DFT results

compound  space group  theory  result
SrAgSbSe3  P21/m  PBEsol  density 5.980 g/cm³; mean distance to the nearest neighbour 2.788 Å; lattice constant a 8.348 Å; lattice constant b 4.145 Å; lattice constant c 9.149 Å; β of the conventional cell 103.5 °
Sc₆Ru₄CuAu  #139  r²SCAN  density 7.610 g/cm³; mean distance to the nearest neighbour 2.764 Å; lattice constant a 4.600 Å; lattice constant c 19.28 Å; mean distance from Au to its 14 nearest neighbours 3.033 Å; mean distance from Cu to its 14 nearest neighbours 3.031 Å
Cu₄MnTeSe₃  #8  r²SCAN  density 6.105 g/cm³; mean distance to the nearest neighbour 2.432 Å; lattice constant a 8.042 Å; lattice constant b 7.936 Å; lattice constant c 6.954 Å; β of the conventional cell 124.3 °
Sc4Ni6Sn3Ge  Pm  r²SCAN  density 7.005 g/cm³; mean distance to the nearest neighbour 2.588 Å; lattice constant a 7.483 Å; lattice constant b 4.295 Å; lattice constant c 7.525 Å; β of the conventional cell 109.7 °